{"compound": "Ca2Ir2Ga", "space_group": "No. 71", "system": "(100) surface plane, 4.0 Å film", "method": "PBEsol", "work function [eV]": 3.43}
{"compound": "Mo3Cr", "space_group": "No. 123", "system": "(110) surface plane, 6.5 Å film", "method": "r2SCAN", "work function [eV]": 4.72}
{"compound": "Zr5NbC6", "space_group": "No. 12", "system": "(010) surface plane, 14.7 Å film", "method": "optPBE-vdW", "work function [eV]": 3.41}
{"compound": "Ba2N2At", "space_group": "C2/c", "system": "(010) surface, 6.6 Å film", "method": "HSE06", "work function [eV]": 1.85}
{"compound": "Y2Ni3B6", "space_group": "No. 65", "system": "(010) surface plane, 8.6 Å film", "method": "r2SCAN", "work function [eV]": 3.28}
{"compound": "Co2Ni3Al2", "space_group": "No. 12", "system": "(100) surface plane, 3.7 Å film", "method": "PBEsol+SOC", "work function [eV]": 4.35}
{"compound": "Nb2WMo", "space_group": "Fm-3m", "system": "(110) surface, 6.8 Å film", "method": "PBEsol", "work function [eV]": 4.71}
{"compound": "Ta3Mo2Fe", "space_group": "No. 123", "system": "(110) surface plane, 6.7 Å film", "method": "PBEsol", "work function [eV]": 4.76}
{"compound": "ordered Sb2Se1.5Te1.5", "space_group": "No. 71", "system": "(100) surface plane, 8.5 Å film", "method": "r2SCAN+rVV10", "remark": "doubtful", "work function [eV]": 4.70}
{"compound": "HgTeCl", "system": "neutral vacancy on the Cl sublattice (VCl) in a sheet, 36-atom cell", "method": "PBEsol", "remark": "doubtful", "work function [eV]": 4.19}
{"compound": "Nb2ZnAl3", "space_group": "No. 194", "system": "(10-10) surface plane, 8.9 Å film", "method": "r2SCAN", "work function [eV]": 4.22}
{"compound": "RhAl8", "space_group": "No. 139", "system": "(100) surface plane, 12.6 Å film", "method": "HSE06", "work function [eV]": 3.94}
{"compound": "Sc3O", "space_group": "No. 182", "system": "(11-20) surface plane, 11.1 Å film", "method": "PBEsol", "work function [eV]": 3.00}
{"compound": "Zr3Se", "space_group": "No. 82", "system": "(100) surface plane, 11.0 Å film", "method": "r2SCAN", "work function [eV]": 3.20}
{"compound": "TiAuAl", "space_group": "No. 194", "system": "(11-20) surface plane, 6.6 Å film", "method": "HSE06", "work function [eV]": 4.75}
{"compound": "Sc4SiTe3", "space_group": "No. 139", "system": "(100) surface plane, 5.7 Å film", "method": "HSE06", "work function [eV]": 3.55}
{"compound": "Hf3In4", "space_group": "No. 127", "system": "(100) surface plane, 15.2 Å film", "method": "r2SCAN", "work function [eV]": 3.83}
{"compound": "WNi2Cu", "space_group": "No. 123", "system": "(110) surface plane, 3.8 Å film", "method": "MS0", "work function [eV]": 4.68}
{"compound": "OsO2Cl2", "space_group": "No. 139", "system": "two-dimensional crystal, 3 layers", "method": "rMS-RPBEl", "remark": "doubtful", "work function [eV]": 6.97}
{"compound": "Fe2Ge", "space_group": "No. 139", "system": "(110) surface plane, 10.8 Å film", "method": "r2SCAN+rVV10", "work function [eV]": 4.59}
{"compound": "YSc8", "space_group": "No. 139", "system": "(110) surface plane, 6.9 Å film", "method": "PBEsol", "work function [eV]": 3.05}
{"compound": "Ge3C", "space_group": "R-3m", "system": "(11-20) surface, 7.3 Å film", "method": "r2SCAN", "work function [eV]": 4.59}
{"compound": "Sc2RuIr", "space_group": "No. 225", "system": "(110) surface plane, 9.0 Å film", "method": "r2SCAN", "work function [eV]": 4.16}
{"compound": "Mg2LaPd2", "space_group": "No. 139", "system": "(100) surface plane, 10.3 Å film", "method": "optB88-vdW", "work function [eV]": 3.54}